First-principles data

- a proton bound to O at the 180° domain wall on (100) in tetragonal PbTiO3, with a and b clamped to SrTiO3, charge +1, defect at (0.5, 0, 0.5) of the non-polar parent's cell, one defect per 65 Å² of wall, wall moving held flat: PBEsol on r2SCAN+rVV10 geometries (remark: not checked against measurements; uncorrected for its images' field, which can attract the wall) barrier to the wall stepping through the defect in the more favourable direction 0.428 eV, Ea for the wall step through the defect, harder direction 0.428 eV, largest overall uphill energy for the domain wall to get past the defect, easier of the two directions 0.548 eV, highest overall energy barrier for domain-wall motion past the defect in the harder direction 0.548 eV
- a vacancy of O at the 180° domain wall on (110) in polar orthorhombic (Pca21) Hf0.5Zr0.5O2, with the tetragonal pattern reversed and the polar layers in register, cations ordered in planes that alternate along c, charge +2, defect at (0.25, 0.25, 0.25) of the non-polar parent's cell, 4-fold O site, one defect per 74 Å² of wall, wall moving with oxygen crossing the cation plane: r2SCAN+rVV10 (remark: not checked against measurements; depends on the cell's width; a lower path may be missing; uncorrected for its images' field, which can attract the wall) barrier to the wall stepping through the defect in the more favourable direction 0.507 eV, Ea for the wall step through the defect, harder direction 0.523 eV, largest overall uphill energy for the domain wall to get past the defect, easier of the two directions 0.507 eV, highest overall energy barrier for domain-wall motion past the defect in the harder direction 0.523 eV
- Gd_Hf–V_O complex at the 180° (010) domain wall in orthorhombic Pca2_1 HfO2, with the tetragonal pattern reversed and the polar layers in register, which is locally Pbca, charge +1, defect at (0, 0, 0) and (0.25, -0.25, -0.25) of the non-polar parent's cell, 3-fold O site, one defect per 53 Å² of wall, wall moving with oxygen crossing the cation plane: r2SCAN on r2SCAN+rVV10 geometries (remark: not checked against measurements; the defect partly reverses its neighbours; the defect changes its form as the wall passes; a layer can be half reversed, so the wall's places are only nominal; the defect's form is only metastable; a lower path may be missing; uncorrected for its images' field, which can attract the wall) barrier to the wall stepping through the defect in the more favourable direction 1.121 eV, Ea for the wall step through the defect, harder direction 1.266 eV, largest overall uphill energy for the domain wall to get past the defect, easier of the two directions 1.294 eV, highest overall energy barrier for domain-wall motion past the defect in the harder direction 1.507 eV
- missing O atom at the 180° domain boundary on (100) in tetragonal PbTiO3, with a and b clamped to SrTiO3, charge +2, defect at (0, 0.5, 0.5) of the non-polar parent's cell, one defect per 65 Å² of wall, wall moving held flat: LDA on r2SCAN+rVV10 geometries (remark: not checked against measurements; uncorrected for its images' field, which can attract the wall; may not be converged with the cell's length) barrier to the wall stepping through the defect in the more favourable direction 0.254 eV, Ea for the wall step through the defect, harder direction 0.489 eV, largest overall uphill energy for the domain wall to get past the defect, easier of the two directions 0.687 eV, highest overall energy barrier for domain-wall motion past the defect in the harder direction 0.689 eV
- W substituting for Ti at the 180° domain wall on (100) in tetragonal BaTiO3, with a and b clamped to SrTiO3, charge +2, defect at (0.5, 0.5, 0.5) of the non-polar parent's cell, one defect per 65 Å² of wall, wall moving held flat: HSE06 on r2SCAN+rVV10 geometries (remark: not checked against measurements; uncorrected for its images' field, which can attract the wall; may not be converged with the cell's length) barrier to the wall stepping through the defect in the more favourable direction 0.350 eV, Ea for the wall step through the defect, harder direction 0.351 eV, largest overall uphill energy for the domain wall to get past the defect, easier of the two directions 0.415 eV, highest overall energy barrier for domain-wall motion past the defect in the harder direction 0.416 eV
- Si-for-Hf substitution at the (010)-plane 180° ferroelectric domain wall in o-phase (Pca2_1) Hf0.5Zr0.5O2, with the tetragonal pattern kept and the polar layers in register, cations ordered in planes that alternate along c, charge 0, defect at (0, 0, 0) of the non-polar parent's cell, one defect per 53 Å² of wall, wall moving with oxygen staying in its cation tetrahedron: LDA on r2SCAN+rVV10 geometries (remark: not checked against measurements; the defect partly reverses its neighbours) barrier to the wall stepping through the defect in the more favourable direction 0.104 eV, Ea for the wall step through the defect, harder direction 0.426 eV, largest overall uphill energy for the domain wall to get past the defect, easier of the two directions 1.131 eV, highest overall energy barrier for domain-wall motion past the defect in the harder direction 1.131 eV
- O_N substitutional defect at the 180° DW on (21-30) in wz-AlN, an IDB* with a kink every 2½ cells, whose step moves those kinks, at +2% biaxial strain across the polar axis, charge +1, one defect per 82 Å² of wall: HSE06 on r2SCAN+rVV10 geometries (remark: not checked against measurements; uncorrected for its images' field, which can attract the wall) barrier to the wall stepping through the defect in the more favourable direction 0.673 eV, Ea for the wall step through the defect, harder direction 0.674 eV, largest overall uphill energy for the domain wall to get past the defect, easier of the two directions 0.948 eV, highest overall energy barrier for domain-wall motion past the defect in the harder direction 1.002 eV
- Sc_Al + V_N complex at the (11-20)-plane 180° domain wall in wurtzite AlN, the armchair inversion boundary, charge +1, defect at (0.333, 0.667, 0) and (0.333, 0.667, -0.5) of the non-polar parent's cell, one defect per 107 Å² of wall, wall moving held flat: PBEsol on r2SCAN+rVV10 geometries (remark: not checked against measurements; uncorrected for its images' field, which can attract the wall) barrier to the wall stepping through the defect in the more favourable direction 1.489 eV, Ea for the wall step through the defect, harder direction 1.502 eV, largest overall uphill energy for the domain wall to get past the defect, easier of the two directions 2.083 eV, highest overall energy barrier for domain-wall motion past the defect in the harder direction 2.287 eV
- vacancy of O at the 180° domain wall on (11-20) in R3c LiNbO3, the Y wall, charge +2, defect at (0.625, 0.875, 0.25) of the non-polar parent's rhombohedral cell, one defect per 82 Å² of wall: r2SCAN+rVV10 (remark: not checked against measurements; uncorrected for its images' field, which can attract the wall) barrier to the wall stepping through the defect in the more favourable direction 0.155 eV, Ea for the wall step through the defect, harder direction 0.309 eV, largest overall uphill energy for the domain wall to get past the defect, easier of the two directions 0.416 eV, highest overall energy barrier for domain-wall motion past the defect in the harder direction 0.436 eV
- Sc-for-Hf substitution at the (100)-plane 180° ferroelectric domain wall in o-phase (Pca2_1) Hf0.5Zr0.5O2, with the tetragonal pattern reversed and the polar layers in register, cations ordered in planes that alternate along c, charge -1, defect at (0, 0, 0) of the non-polar parent's cell, one defect per 51 Å² of wall, wall moving with oxygen crossing the cation plane: r2SCAN on r2SCAN+rVV10 geometries (remark: not checked against measurements; uncorrected for its images' field, which can attract the wall) barrier to the wall stepping through the defect in the more favourable direction 0.021 eV, Ea for the wall step through the defect, harder direction 0.163 eV, largest overall uphill energy for the domain wall to get past the defect, easier of the two directions 0.170 eV, highest overall energy barrier for domain-wall motion past the defect in the harder direction 0.208 eV
- N-for-O substitution at the (010)-plane 180° ferroelectric domain wall in o-phase (Pca2_1) HfO2, with the tetragonal pattern kept and the polar layers in register, at -1% biaxial strain across the polar axis, charge -1, defect at (0.25, 0.25, 0.25) of the non-polar parent's cell, 4-fold O site, one defect per 53 Å² of wall, wall moving with oxygen staying in its cation tetrahedron: r2SCAN+rVV10 (remark: not checked against measurements; uncorrected for its images' field, which can attract the wall) barrier to the wall stepping through the defect in the more favourable direction 0.217 eV, Ea for the wall step through the defect, harder direction 0.434 eV, largest overall uphill energy for the domain wall to get past the defect, easier of the two directions 0.439 eV, highest overall energy barrier for domain-wall motion past the defect in the harder direction 0.445 eV
- Zn_Ga substitutional defect at the 180° DW on (10-10) in wz-GaN, the zigzag inversion boundary IDB*, charge -1, one defect per 99 Å² of wall, wall moving held flat: HSE06 on r2SCAN+rVV10 geometries (remark: not checked against measurements; uncorrected for its images' field, which can attract the wall) barrier to the wall stepping through the defect in the more favourable direction 3.404 eV, Ea for the wall step through the defect, harder direction 3.592 eV, largest overall uphill energy for the domain wall to get past the defect, easier of the two directions 3.558 eV, highest overall energy barrier for domain-wall motion past the defect in the harder direction 3.592 eV
- Nd substituting for Al at the 180° domain wall on (11-20) in wurtzite AlN, armchair inversion domain boundary, defect charge state 0, one defect per 107 Å² of wall area, wall kept planar as it moves: r2SCAN+rVV10 (remark: not checked against measurements) barrier to the wall stepping through the defect in the more favourable direction 1.862 eV, Ea for the wall step through the defect, harder direction 1.862 eV, largest overall uphill energy for the domain wall to get past the defect, easier of the two directions 2.239 eV, highest overall energy barrier for domain-wall motion past the defect in the harder direction 2.239 eV, intrinsic domain-wall motion barrier (no defect) for the same wall area 2.042 eV
- Li_Al substitutional defect at the 180° DW on (10-10) in wz-AlN, the zigzag inversion boundary IDB*, charge -2, one defect per 93 Å² of wall, wall moving held flat: LDA on r2SCAN+rVV10 geometries (remark: not checked against measurements; the path didn't fully converge; uncorrected for its images' field, which can attract the wall) barrier to the wall stepping through the defect in the more favourable direction 2.218 eV, Ea for the wall step through the defect, harder direction 2.665 eV, largest overall uphill energy for the domain wall to get past the defect, easier of the two directions 3.257 eV, highest overall energy barrier for domain-wall motion past the defect in the harder direction 3.325 eV
- proton bound to O at the 180° domain wall on (11-20) in R3c LiNbO3, the Y wall, charge +1, defect at (0.625, 0.875, 0.25) of the non-polar parent's rhombohedral cell, one defect per 82 Å² of wall: r2SCAN on r2SCAN+rVV10 geometries (remark: not checked against measurements; uncorrected for its images' field, which can attract the wall) barrier to the wall stepping through the defect in the more favourable direction 0.220 eV, Ea for the wall step through the defect, harder direction 0.252 eV, largest overall uphill energy for the domain wall to get past the defect, easier of the two directions 0.440 eV, highest overall energy barrier for domain-wall motion past the defect in the harder direction 0.468 eV
- Lu_Ga substitutional defect at the 180° DW on (10-10) in wz-GaN, the zigzag inversion boundary IDB*, charge 0, one defect per 99 Å² of wall, wall moving held flat: r2SCAN+rVV10 (remark: not checked against measurements) barrier to the wall stepping through the defect in the more favourable direction 3.352 eV, Ea for the wall step through the defect, harder direction 3.501 eV, largest overall uphill energy for the domain wall to get past the defect, easier of the two directions 3.535 eV, highest overall energy barrier for domain-wall motion past the defect in the harder direction 3.555 eV, intrinsic domain-wall motion barrier (no defect) for the same wall area 3.439 eV